## ZrFe2Si2 [I4/mmm]
hybrid DFT (HSE06) results
calculated band gap: 0.00 eV

## PrAuSn [P63mc]
hybrid DFT (HSE06) results
remark: 4f levels left out
calculated band gap: 0.00 eV

## ordered SrSe0.25S0.75 [C2/m]
hybrid DFT (HSE06) results
calculated band gap: 3.27 eV

## Rb2MoSe4 [Pnma]
hybrid DFT (HSE06) results
calculated band gap: 1.57 eV

## OsO2Br2 [I4/mmm]
hybrid DFT (HSE06) results
calculated band gap: 0.00 eV

## Sr6YAl(BO3)6 [R-3]
hybrid DFT (HSE06) results
calculated band gap: 6.82 eV

## C22H12F8N6NiO2 [P-1]
hybrid DFT (HSE06) results
calculated band gap: 2.87 eV

## Hf [Fmm2]
DFT (r2SCAN) results
calculated band gap: 0.00 eV
measured: Hf (hcp, P63/mmc): band gap = 0 eV (a metal, no gap)

## ZnBe3Te4 [P-43m]
GW (G₀W₀@r2SCAN) results
calculated band gap: 3.16 eV

## HfVAl2 [P4/mmm]
DFT (r2SCAN) results
calculated band gap: 0.00 eV

## Pd9Bi2Te [P4/mmm]
DFT (r2SCAN) results
calculated band gap: 0.00 eV

## KTlTcBr6 [P-31c]
r2SCAN+rVV10 results
calculated band gap: 1.56 eV